First-principles data

otherwise clean Si(001)-2×1 with one Ge atom substituted at the nearest equivalent top-layer site that is not bonded to the site, reaction SiH3* → SiH2* + H* (decomposition of an adsorbed fragment; the group's H moves to a surface Si atom that is three or more bonds from its site, and its Si atom bonds to a surface Ge atom that is two bonds from its site) at the two atoms of one dimer (Si-SiH3 and Si-H), periodic surface cell, 2.36 nm² by r2SCAN+rVV10 (remark: not checked against measurements) => energy of reaction -0.44 eV, ΔEr to the product at the lowest-energy site found -0.91 eV
reaction TiCpCl3* + H* → TiCl3* + CpH* on Si-terminated C54-TiSi2(111) by optB88-vdW//rev-vdW-DF2 (remark: this method puts whole depositions too far uphill) => ΔE_rxn (species adsorbed separately) 0.28 eV
Ru(0001) with 4.0 Cl per nm² on its terrace, etch step *RuCl3 + *Cl → RuCl4(g) (the Ru is an adatom, and takes Cl from the terrace), 1.01 nm² cell by r2SCAN+rVV10 (remark: not checked against measurements) => surface reaction energy before product desorption -0.26 eV, ΔEr to the lowest-energy adsorbed product found -0.34 eV
reaction Rh(Me-amd)(CO)2* + O* → Rh(CH3NC(CH3)NCH2)(CO)2* + OH* on Rh(111), Me-amd: N,N'-dimethylacetamidinate by rev-vdW-DF2 (remark: this method puts whole depositions too far uphill; a bond is so stretched that an adsorbate may be little more than its pieces; a ligand is bound by another atom than usual) => ΔE_rxn (species adsorbed separately) 0.01 eV
amorphous SiO₂ film surface with an areal OH density of 4.1/nm², reaction RuCpEt(CO)2 → Ru(C5H5)Et(CO)* + CO (RuCpEt(CO)2 = dicarbonyl(cyclopentadienyl)(ethyl)ruthenium), simulation cell cross-section 1.45 nm² by HSE06-D3(BJ)//r2SCAN+rVV10 (remark: not checked against measurements; one patch of a glass that a learned potential made; the slab has a lower form) => adsorbed-product state energy with respect to the isolated reactants 1.01 eV, reaction energy to the fully separated products, referenced to the separated reactants 1.28 eV, reaction energy from the separated reactants to the separated products, with the surface annealed 1.13 eV, desorption energy of the gaseous by-product 0.27 eV
reaction Mo(PhMe)* + O* → Mo(cyclo[C(CH2)CHCHCHCHCH])* + OH* on Mo(110) by r2SCAN+rVV10//rev-vdW-DF2 (remark: this method puts whole depositions too far uphill) => ΔE_rxn (species adsorbed separately) 0.29 eV
bare W(110), reaction MeSO3H → CH3O3S* + H* (by C-H scission; MeSO3H = methanesulfonic acid), 1.13 nm² cell by rev-vdW-DF2//r2SCAN+rVV10 (remark: not checked against measurements) => E(adsorbed products) − E(separated reactants), with the surface annealed -1.85 eV
otherwise H-covered Si (001)-2×1 surface with +1.5% in-plane lattice strain, reaction Cl* + H* → HCl(g) (recombinative desorption) at the two atoms of one dimer (Si-Cl and Si-H), periodic surface cell, 2.44 nm² by HSE06-D3(BJ)//r2SCAN+rVV10 with a CCSD(T) cluster correction (remark: not checked against measurements; a bare dimer is flat rather than buckled in some state; on this stretched face a flat dimer may be lower) => reaction energy with products at infinite separation 2.95 eV
bond-breaking step that turns adsorbed SiH₃Cl into adsorbed SiH₃ plus chlorine adatom on Ni/Si-terminated NiSi(111) by rev-vdW-DF2 (remark: not checked against measurements) => ΔE_rxn (species adsorbed separately) -1.33 eV
clean GaN(101̄0), etch step *NH2 + *NH → *N + NH3(g) (NH3 forming from NH2 and a neighbouring NH; once the site has reacted with 3 HCl), supercell cross-section 0.99 nm² by RPBE//r2SCAN+rVV10 (remark: not checked against measurements; the initial surface may have a lower form) => energy of reaction to form the isolated products 2.86 eV, reaction energy (to the adsorbed products, before desorption) 2.31 eV
reaction AlCpI* → AlI* + (Cp)* on Al-terminated γ-TiAl(110) by RPBE//rev-vdW-DF2 (remark: this method puts whole depositions too far uphill) => ΔE_rxn (species adsorbed separately) 0.08 eV
H-transfer step from adsorbed CHCHO to the Cu(111) surface, CHCHO* → CHCO* + H* by rev-vdW-DF2 (remark: not checked against measurements) => ΔE_rxn (species adsorbed separately) 0.23 eV
the reaction Al(CH3CH(CH2)CH3)(Me-amd)* → Al(CH3CH(CH2)CH3)* + Me-amd* on Al/Ir-terminated IrAl(110), Me-amd: N,N'-dimethylacetamidinate by r2SCAN+rVV10//rev-vdW-DF2 (remark: this method puts whole depositions too far uphill) => ΔE_rxn (species adsorbed separately) -0.02 eV
formation of C* and CCCCC* from open-chain C6* on the Si-terminated NiSi₂(111) slab, chain-C6: a chain of bare carbon atoms by r2SCAN+rVV10//rev-vdW-DF2 (remark: not checked against measurements; the surface itself rearranges) => ΔE_rxn (species adsorbed separately) 1.90 eV
H-covered (0001) face of 4H-SiC, reaction SiH2(g) + H* → SiH3* (insertion in a surface bond) at a surface Si atom, periodic surface cell, 0.98 nm² by ωB97M-V//r2SCAN+rVV10 (remark: not checked against measurements; a structure isn't fully relaxed) => E(product) − E(separated reactants) -0.73 eV
non-crystalline Si₃N₄ with 4.3 surface NH₂ and 4.3 surface NH per square nanometer, reaction N-H* + Ru(EtCp)2 → N-Ru(EtCp)* + EtCpH (Ru(EtCp)2 = bis(ethylcyclopentadienyl)ruthenium) at a full inhibitor layer of butanoic acid (bound by nPrCOOH + NH2* → C4H7O2* + NH3; 4.3 per nm²), less one molecule per cell,, simulation cell cross-section 1.16 nm² by HSE06-D3(BJ)//r2SCAN+rVV10 (remark: not checked against measurements; its edge-sharing tetrahedra may be unusually reactive; one patch of a glass that a learned potential made; the separated products may be too high; the slab has a lower form) => reaction energy to the fully separated products, referenced to the separated reactants 2.45 eV
dissociation of adsorbed BH₃ into adsorbed BH₂ and H on F-precovered Ir(111) (13.6 F atoms per nm²), cell cross-section 1.03 nm^2 by r2SCAN+rVV10//rev-vdW-DF2 (remark: not checked against measurements) => ΔE_rxn (species adsorbed separately) -1.55 eV
reaction AlCpI2* → AlCpI* + I* on Al-terminated Al3Ta(110) by rev-vdW-DF2 (remark: this method puts whole depositions too far uphill) => ΔE_rxn (species adsorbed separately) 0.28 eV
CH₃CH(CH₃)O transfer from adsorbed AlH(CH₃CH(CH₃)O) to the Al-terminated Al₃Ti(110) surface (leaving adsorbed AlH) by optB88-vdW//rev-vdW-DF2 (remark: this method puts whole depositions too far uphill) => ΔE_rxn (species adsorbed separately) 0.44 eV
bond-breaking step that turns adsorbed CH₃NHCHCH into adsorbed CH₃NCHCH plus hydrogen adatom on Co/Si-terminated CoSi(100) by optB88-vdW//rev-vdW-DF2 (remark: not checked against measurements) => ΔE_rxn (species adsorbed separately) -0.02 eV
bond-breaking step that turns adsorbed Ti(NH)I into adsorbed Ti(NH) plus iodine adatom on N/Ti-terminated TiN(100) by rev-vdW-DF2 (remark: this method puts whole depositions too far uphill) => ΔE_rxn (species adsorbed separately) 1.29 eV
amorphous Al₂O₃ film surface with an areal OH density of 7.2/nm², reaction [C2H5O]* + HfCl4 → Cl* + [C2H5O]HfCl3 at a full inhibitor layer of ethanol (bound by EtOH + OH* → C2H5O* + H2O; 5.4 per nm²), simulation cell cross-section 1.11 nm² by HSE06-D3(BJ)//r2SCAN+rVV10 (remark: not checked against measurements; one patch of a glass that a learned potential made; the slab has a lower form) => reaction energy to the fully separated products, referenced to the separated reactants -0.37 eV
amorphous HfO2 with 6.7 OH per nm², reaction O-[C4H12NSi]* + HfCl4 → O-HfCl3* + [C4H12NSi]Cl at a full inhibitor layer of bis(dimethylamino)dimethylsilane (bound by SiMe2(NMe2)2 + H* → SiC4H12N* + C2H7N; 1.7 per nm²), less one molecule per cell,, 1.19 nm² cell by ωB97M-V//r2SCAN+rVV10 (remark: not checked against measurements; one patch of a glass that a learned potential made; other bonds change too) => adsorbed-product state energy with respect to the isolated reactants -0.82 eV, reaction energy to the fully separated products, referenced to the separated reactants -0.23 eV